Computed values

Q: What does SG4 give for a (100) surface slab of Ta$_{7}$Mo intermetallic (about 9 Å thick ({110} on the underlying cubic axes), with Mn for the outermost Mo)?
A: The DOS within ~0.2 eV of E$_{F}$ is 1.123 states/eV per atom.

Q: What does r2SCAN+SOC give for the (1 1 0) facet of MgZrPdZn intermetallic [#216] (9.2 Å film)?
A: The WF is 3.93 eV.

Task: estimate the DFT (PBEsol) result for a neutral Li vacancy (6-fold site) in Li4CdP2 [R-3m] (28-atom cell, from the pure elements).
Answer: E$_{f}$ 2.04 eV

Q: What does MEAM (force field) give for Fe$_{4}$Co intermetallic [#69]?
A: The volume per atom is 11.6 Å³/atom.

Task: estimate the DFT (PBEsol) result for tI32-BaGe$_{3}$.
Answer: volume per atom 23.4 Å³/atom

Q: What does HSE06+D3(BJ) give for GeSeTe [#12]?
A: The calculated bandgap energy is 0.00 eV.

Task: estimate the DFT (r2SCAN) result for CoMg$_{4}$Zn$_{4}$ intermetallic [#174].
Answer: volume per atom 16.3 Å³/atom

Q: What does SCAN give for neutral $\mathrm{V_{W}}$ (site 1 of 2) in titanium tungsten nitride Ti$_{2}$W$_{3}$N$_{5}$ [#187] (40-atom cell, from the pure elements) (remark: doubtful: it includes the strain energy of another functional's geometry)?
A: The E$_{f}$ is 2.81 eV.